DFT results

BaCa2Al2Si2 [Immm] | r2SCAN | shear modulus G: 37 GPa | Young's modulus: 88 GPa
LiAg7Zn16Al8O32 [I-42m] | r²SCANh | calculated band gap E_g: 1.8 eV